Q: What does r²SCAN+rVV10//rev-vdW-DF2 give for the reaction CH3CH(CH3)C(CH3)CH3* → CH3C(CH3)C(CH3)CH3* + H* on Ru/Si-terminated CsCl-type RuSi(110) (remark: the same calculation in rev-vdW-DF2 missed its lab check)?
A: The energy barrier for the surface reaction from the adsorbed initial state is 0.38 eV.

Task: estimate the r²SCAN+rVV10//rev-vdW-DF2 result for H loss from adsorbed cyclopentadienyl to give cyclo[CCHCHCHCH]* and H* on Ir(211) (remark: the same calculation in rev-vdW-DF2 missed its lab check).
Answer: energy barrier for the surface reaction from the adsorbed initial state 1.06 eV

Task: estimate the r²SCAN+rVV10//rev-vdW-DF2 result for Al(CH3)2* → Al(CH3)* + CH3* on Ru(10-11) (remark: the same calculation in rev-vdW-DF2 missed its lab check).
Answer: energy barrier for the surface reaction from the adsorbed initial state 0.04 eV

Q: What does rev-vdW-DF2 give for the elementary reaction SiO* → O* + Si* on the Si-terminated (011) surface of PtSi in the b < a < c axis setting (remark: this method missed its lab check)?
A: The energy barrier for the surface reaction from the adsorbed initial state is 1.14 eV and the Ea,app (from the gas-phase reactant) is -1.47 eV.

Q: What does r²SCAN+rVV10//rev-vdW-DF2 give for the reaction RhCp(CO)2* → Rh(CO)2* + (Cp)* on Rh(111) precovered with 5.1 O per nm² (slab area 1.57 × 10⁻¹⁴ cm² per cell) (remark: the same calculation in rev-vdW-DF2 missed its lab check on clean surfaces' barriers; a lower path may have been missed; DFT didn't follow the whole path; the slab's lower magnetic state isn't used)?
A: The energy barrier for the surface reaction from the adsorbed initial state is 1.47 eV and the Ea,app (from the gas-phase reactant) is -1.75 eV.

Task: estimate the r²SCAN+rVV10//rev-vdW-DF2 result for the bond scission of adsorbed SiHF2 that gives SiHF* and F* on molybdenum (110) (remark: the same calculation in rev-vdW-DF2 missed its lab check).
Answer: energy barrier for the surface reaction from the adsorbed initial state 0.52 eV

Task: estimate the optB88-vdW//rev-vdW-DF2 result for the reaction Mo((CH3)3CN)2(N(CH3)2)(NH2)* → Mo((CH3)3CN)2(N(CH3)2)* + NH2* on Mo/N-terminated β-Mo2N(001) (remark: the same calculation in rev-vdW-DF2 missed its lab check; the program warned about an electronic state).
Answer: energy barrier for the surface reaction from the adsorbed initial state 0.97 eV

Q: What does optB88-vdW//rev-vdW-DF2 give for the transfer of one iodine atom from SiI3N(C(CH3)(NCH3))(CH3)* to the Si-terminated (011) face of RhSi (MnP structure, b < a < c) to leave SiI2N(C(CH3)(NCH3))(CH3)* (remark: the same calculation in rev-vdW-DF2 missed its lab check; a lower, chelated state may have been missed)?
A: The energy barrier for the surface reaction from the adsorbed initial state is 0.00 eV.

Task: estimate the RPBE//rev-vdW-DF2 result for the dissociation of adsorbed MoI into adsorbed Mo and I on Si-terminated Mo3Si(110).
Answer: energy barrier for the surface reaction from the adsorbed initial state 0.99 eV

Task: estimate the RPBE//rev-vdW-DF2 result for the bond scission of adsorbed CH2C(O)O that gives CH2CO* and O* on copper (111) (remark: the top lies below the separated reactants or products).
Answer: energy barrier for the surface reaction from the adsorbed initial state 0.74 eV

Task: estimate the RPBE//rev-vdW-DF2 result for the dissociation step *Al(CH2CHCH2)(CH3) → *Al(CH2CHCH2) + *CH3 on the (110) facet of RhAl terminated by both Al and Rh.
Answer: energy barrier for the surface reaction from the adsorbed initial state 0.79 eV

Task: estimate the rev-vdW-DF2 result for the reaction MoI3* → MoI2* + I* on Mo/Si-terminated tetragonal MoSi2(110) (remark: this method missed its lab check; the saddle has no imaginary mode on a rigid slab).
Answer: energy barrier for the surface reaction from the adsorbed initial state 0.56 eV

Q: What does rev-vdW-DF2 give for the fragmentation of surface-bound AlCp(N(CH3)2)2 into Al(N(CH3)2)2 and cyclopentadienyl adsorbates on the aluminum/nickel-terminated (110) facet of NiAl (remark: this method missed its lab check)?
A: The energy barrier for the surface reaction from the adsorbed initial state is 0.76 eV and the Ea,app (from the gas-phase reactant) is -1.73 eV.

Q: What does r²SCAN+rVV10//rev-vdW-DF2 give for the decomposition of chemisorbed or physisorbed AlBrCl to surface-bound AlBr and Cl on Al/Sc-terminated Al3Sc(111) (remark: the same calculation in rev-vdW-DF2 missed its lab check)?
A: The energy barrier for the surface reaction from the adsorbed initial state is 0.21 eV.

Q: What does RPBE//rev-vdW-DF2 give for the reaction CH3CH2CH2C* → CH3CH2CHC* + H* on Si-terminated ZrSi2(021) (axes c < a < b)?
A: The energy barrier for the surface reaction from the adsorbed initial state is 1.01 eV.

Task: estimate the RPBE//rev-vdW-DF2 result for the decomposition of chemisorbed or physisorbed Ti(NH3)Br2 to surface-bound Ti(NH2)Br2 and H on N/Ti-terminated TiN(100).
Answer: energy barrier for the surface reaction from the adsorbed initial state 0.84 eV

Task: estimate the optB88-vdW//rev-vdW-DF2 result for the decomposition of adsorbed SiH2OCH(CH2N(CH3)2)(CH3) to adsorbed SiHOCH(CH2N(CH3)2)(CH3) and adsorbed H over the Ni/Si-terminated (111) surface of NiSi (remark: the same calculation in rev-vdW-DF2 missed its lab check; the barrier may be too low, as DFT didn't follow the whole path).
Answer: energy barrier for the surface reaction from the adsorbed initial state 0.36 eV

Q: What does r²SCAN+rVV10//rev-vdW-DF2 give for Al(C2H5)2Br* dissociation to Al(C2H5)2* + Br* on the (110) face of the γ phase of TiAl, Al-terminated (remark: the same calculation in rev-vdW-DF2 missed its lab check; the slab's lower magnetic state isn't used; a reactant or product has no intact minimum; further bonds break past the saddle)?
A: The energy barrier for the surface reaction from the adsorbed initial state is 0.16 eV and the Ea,app (from the gas-phase reactant) is -1.52 eV.

Q: What does optB88-vdW//rev-vdW-DF2 give for the reaction Co(tmeda)Cl* → CoCl* + tmeda* on Co/Si-terminated CoSi(100) (tmeda: tetramethylethylenediamine) (remark: the same calculation in rev-vdW-DF2 missed its lab check; the barrier may be far too high, as the path may not begin at the reactant's lowest pose; DFT didn't follow the whole path)?
A: The energy barrier for the surface reaction from the adsorbed initial state is 0.82 eV.

Task: estimate the RPBE//rev-vdW-DF2 result for Co(CH3)Cl* → CoCl* + CH3* on Co(0001).
Answer: energy barrier for the surface reaction from the adsorbed initial state 0.53 eV

Task: estimate the optB88-vdW//rev-vdW-DF2 result for F atom transfer from adsorbed TaF3 to the Si-terminated TaSi2(10-12) surface, leaving TaF2* (remark: the same calculation in rev-vdW-DF2 missed its lab check).
Answer: energy barrier for the surface reaction from the adsorbed initial state 0.54 eV and Ea,app (from the gas-phase reactant) -2.49 eV

Task: estimate the r²SCAN+rVV10//rev-vdW-DF2 result for the reaction Co(CH2CHCH)* → Co* + CH2CHCH* on Al/Co-terminated CoAl(110) (remark: the same calculation in rev-vdW-DF2 missed its lab check; the energy of spin polarization is rev-vdW-DF2's; the program warned about an electronic state; may be too high, as its change with spin is borrowed; the slab's lower magnetic state isn't used).
Answer: energy barrier for the surface reaction from the adsorbed initial state 0.35 eV

Q: What does optB88-vdW//rev-vdW-DF2 give for the elementary step SiClF3* → SiF3* + Cl* over the silicon-terminated (021) facet of C49-phase TiSi2 (axis convention a < c < b) (remark: the same calculation in rev-vdW-DF2 missed its lab check; the saddle is mainly another motion than the bond's breaking)?
A: The energy barrier for the surface reaction from the adsorbed initial state is 0.40 eV and the Ea,app (from the gas-phase reactant) is 0.08 eV.

Task: estimate the RPBE//rev-vdW-DF2 result for the bond scission of adsorbed (CH3)3CNH that gives (CH3)3CN* and H* on tungsten (110).
Answer: energy barrier for the surface reaction from the adsorbed initial state 0.31 eV

Q: What does optB88-vdW//rev-vdW-DF2 give for the reaction Al(CH3)2ClF* → Al(CH3)2F* + Cl* on Al-terminated RuAl(100) (remark: the same calculation in rev-vdW-DF2 missed its lab check)?
A: The energy barrier for the surface reaction from the adsorbed initial state is 0.17 eV.

Task: estimate the optB88-vdW//rev-vdW-DF2 result for the bond scission of adsorbed CH3CH2CH2CH3 that gives CH3CH2CH2CH2* and H* on nickel (111) (remark: the same calculation in rev-vdW-DF2 missed its lab check).
Answer: energy barrier for the surface reaction from the adsorbed initial state 0.87 eV and Ea,app (from the gas-phase reactant) 0.29 eV